DFT results

Q: What does r2SCAN give for Sc2Ni6Si (C2/m)?
A: The volume is 13 Å³ per atom.

Task: estimate the r²SCAN+rVV10 shifted to the HSE06 gap result for Bi2SeS2 (Immm).
Answer: refractive index at long wavelengths 3.81, electronic permittivity 14.5, refractive index at 589 nm 4.86, birefringence at long wavelengths 0.193, birefringence at 589 nm 1.403 and onset of direct absorption at 1 per μm 1.38 eV

Task: estimate the r2SCAN result for TaNb3Ga2C2 (P3m1, No. 156).
Answer: shear modulus 115 GPa, Young's modulus 288 GPa, Poisson ratio 0.25, density 8.99 g/cm³, hydrostatic bulk modulus 193 GPa and universal anisotropy index 0.32

Task: estimate the r²SCAN shifted to the HSE06 gap result for Li2PbMgCl6 (R3, No. 146).
Answer: refractive index at 589 nm (across c) 1.89 and refractive index at 589 nm (along c) 1.87

Task: estimate the r²SCAN+rVV10 result for Ba3Se2S (P-3m1, No. 164).
Answer: formation energy -2.4 eV per atom

Task: estimate the r2SCAN result for Mg4AuZn3 (R-3m, No. 166).
Answer: colour CIELAB (L*) 95, colour CIELAB (a*) -2, colour CIELAB (b*) 6 and colour CIELAB (C*) 6

Q: What does r²SCAN+rVV10 give for CaY2Te4 (Imma, No. 74)?
A: The calculated least direct gap is 0.85 eV and the calculated band gap with spin-orbit coupling is 0.58 eV.

Q: What does r2SCAN give for PrAuIn (P-62m, No. 189)?
A: The absorption of a small sphere in water (400 to 700 nm) is 13 μm²/μm³ and the absorption of a small sphere in water (700 to 1350 nm) is 4.4 μm²/μm³.

Task: estimate the r²SCAN+U result for MgTiF5 (C2/c, No. 15).
Answer: calculated band gap 2.3 eV

Task: estimate the r2SCAN result for NaYb2OsO6 (Pmn21).
Answer: sizes of spin moments (with spin-orbit coupling, Yb) 0.72 μB, sizes of spin moments (with spin-orbit coupling, Os) 1.19 μB and net spin moment (with spin-orbit coupling) 1.09 μB per formula unit

Q: What does r²SCAN+rVV10 give for TlLaIn2Cl6 (R3, No. 146)?
A: The hole mass (in the ab plane) is 2.6 m_e and the hole mass (along c) is 1.5 m_e.

Q: What does r2SCAN give for SrAlGe (P6_3/mmc, No. 194)?
A: The quadrupole coupling size (Ge) is 0.235 MHz and the highest NQR line (Ge) is 0.039 MHz.